First-principles data

Crystal, Symmetry, Case, Method, Remark, Result
ordered Hf0.5Zr0.5O2, Pc, "Sr on the Hf site (SrHf), polar orthorhombic phase, Hf and Zr in alternate (001) planes, charge -1, spin 1/2, about C1 symmetry, nucleus: Zr with 7 O at 2.03 to 2.29 Å, 4.01 Å from the atom with the most spin", r2SCAN on HSE06 geometries, this charge is never the stable one, ⁹¹Zr quadrupole coupling constant C_Q 23.2 MHz; local spin population from Voronoi analysis 0.009 electrons
monoclinic ZrO2, P21/c, "Cl on O's site next to Sr on Zr's site, charge -2, spin 1/2, on the O site with 3 Zr at a mean 2.09 Å, about C1 symmetry, nucleus: Zr with 6 O at 2.03 to 2.30 Å and 1 Cl at 2.49 Å, with the most spin", r2SCAN on HSE06 geometries, not checked against measurements, ⁹¹Zr quadrupole coupling constant C_Q 37.9 MHz